r2SCAN+rVV10 gives anatase TiO2 with 1 La for Ti and 1 interstitial Li in 16 formula units (lowest arrangement found, stress-free, space group P1) (remark: not checked against measurements) an average distance from La to its bonded neighbors of 2.338 Å, a La effective coordination number of 5.9, an average distance from Ti to its bonded neighbors of 1.938 Å, a Ti effective coordination number of 5.6, an average distance from Li to its bonded neighbors of 1.926 Å and a Li effective coordination number of 4.6.